| Compound | Space group | System | Method | Result |
|---|---|---|---|---|
| ZnFe3Rb2F12 | C2/m | - | PBE+U | highest spin magnetic moment among all atomic sites 4.420 μB |
| VAl3O6 | R3 | -1% biaxial strain in the (0001) plane | DFT-PBE | highest spin magnetic moment among all atomic sites 1.820 μB; strain energy per atom 3.042 meV atom⁻¹; mean biaxial stress (tension positive) -5.005 GPa |
| BaSrNiWO6 | F-43m | -1.6% uniaxial strain along [001] | PBEsol+U | highest spin magnetic moment among all atomic sites 1.712 μB |
| Mg7Nb4V2 | R-3m | - | DFT-PBE | highest spin magnetic moment among all atomic sites 0.000 μB |